Simulation summary

According to r2SCAN, pyrite-type zinc disulfide has a formation energy per atom of -0.5 eV atom⁻¹.
At the r2SCAN level, ordered BeAs₀.₅P₀.₅ (P2₁2₁2₁) shows a formation energy per atom of -0.2 eV atom⁻¹.
At the r2SCAN level, LiTa2N3 (P63/mcm) shows a formation energy per atom of -1.3 eV atom⁻¹.
According to r2SCAN, CaZnGaSi5As2 (P-3m1) has a formation energy per atom of -0.4 eV atom⁻¹.